DFT results

Q: What does optB86b-vdW give for ZrSSe/SnS2 heterobilayer (top/bottom) in AbC/BaC stacking, upper layer Se-Zr-S bottom to top (atomic planes listed from the bottom, A/B/C for anions, layers strained to share one in-plane unit cell) (remark: not checked against measurements)?
A: The electrostatic potential offset between vacuum plateaus (top minus bottom) is -28.6 mV, the rigid-layer shear mode frequency is 18.9 cm-1 and the wavenumber of the rigid-layer breathing mode is 34.4 cm-1.

Q: What does HSE06-D3(BJ) on r2SCAN+rVV10 geometries give for a bilayer of GaSe-type GaInS2 (S-Ga-In-S from the bottom) on HfSe2 in AbC CbbC stacking (atomic planes listed from the bottom, A/B/C for anions, layers strained to share one in-plane unit cell) (remark: not checked against measurements)?
A: The electrostatic potential offset between vacuum plateaus (top minus bottom) is -311.1 mV.

Task: estimate the rev-vdW-DF2 result for a bilayer of GaSe-type Ga2SSe (Se-Ga-Ga-S from the bottom) on GaS in AbbA CbbC stacking (sites lettered from the bottom, anions in capitals, strained to a common lattice) (remark: not checked against measurements).
Answer: electrostatic potential offset between vacuum plateaus (top minus bottom) -234.5 mV, rigid-layer shear mode frequency 14.8 cm-1 and wavenumber of the rigid-layer breathing mode 27.2 cm-1